Simulation summary

- SnSiGe2 [I-42d]: DFT (PBEsol) (remark: doubtful: it includes the strain energy of another functional's geometry) formation energy 0.0 eV per atom
- ordered Sc₀.₅Al₀.₅N [P4̄m2], neutral missing Al atom, 32-atom cell, μi = μi(pure element): DFT (PBE) ΔEf 8.4 eV